A neutral Cr-on-Ti antisite (Cr_Ti) in Co2CrTi [No. 123] (supercell of 32 atoms) was studied in DFT (r2SCAN) (remark: doubtful), where its avg. 1NN radial relaxation around the defect (+ outward, − inward) equals -0.015 angstrom and its maximum displacement of a host atom from its unrelaxed position equals 0.053 angstrom.

Within DFT (r2SCAN), the neutral In vacancy (V_In) (site 2 of 3) in BiIn7Au4 [No. 215] (supercell of 24 atoms) is found to have an avg. 1NN radial relaxation around the defect (+ outward, − inward) of 0.051 angstrom and a maximum displacement of a host atom from its unrelaxed position of 0.139 angstrom.

Within DFT (r2SCAN), the neutral Y vacancy (V_Y) (site 1 of 3) in HfY5N6 [No. 12] (supercell of 36 atoms) is found to have an avg. 1NN radial relaxation around the defect (+ outward, − inward) of 0.167 angstrom and a maximum displacement of a host atom from its unrelaxed position of 0.190 angstrom.

The neutral Al vacancy (V_Al) (next to 6 Al, 3 Mo, 1 Ta and 2 Ti) in Al8Mo2TaTi [No. 44] (supercell of 36 atoms) was studied in DFT (r2SCAN), where its avg. 1NN radial relaxation around the defect (+ outward, − inward) equals -0.022 angstrom and its maximum displacement of a host atom from its unrelaxed position equals 0.136 angstrom.

Within DFT (r2SCAN), a neutral Al-on-Ni antisite (Al_Ni) in AlNiRuTi [No. 216] (supercell of 32 atoms) is found to have an avg. 1NN radial relaxation around the defect (+ outward, − inward) of 0.056 angstrom and a maximum displacement of a host atom from its unrelaxed position of 0.058 angstrom.

Within DFT (r2SCAN), the neutral N vacancy (V_N) (next to 1 Al and 5 Sc) in AlSc6N7 [No. 148] (supercell of 28 atoms) is found to have an avg. 1NN radial relaxation around the defect (+ outward, − inward) of 0.079 angstrom and a maximum displacement of a host atom from its unrelaxed position of 0.127 angstrom.

A neutral Cu-on-Fe antisite (Cu_Fe) in CuFeO3 [No. 148] (supercell of 40 atoms) was studied in DFT (r2SCAN) (remark: not the ground state), where its avg. 1NN radial relaxation around the defect (+ outward, − inward) equals 0.110 angstrom and its maximum displacement of a host atom from its unrelaxed position equals 0.212 angstrom.

Within DFT (r2SCAN), the neutral O vacancy (V_O) (site 1 of 7) in Cu3K2Ge5O14 [No. 2] (supercell of 48 atoms) is found to have an avg. 1NN radial relaxation around the defect (+ outward, − inward) of -0.215 angstrom and a maximum displacement of a host atom from its unrelaxed position of 0.694 angstrom.